According to LDA, Tl4InBr3I2 (space group C2/m) has a me* of 0.23 m_0.
At the PBEsol+SOC level, Rb2SrCdAs2 (space group P-4m2) shows a me* of 0.09 m_0.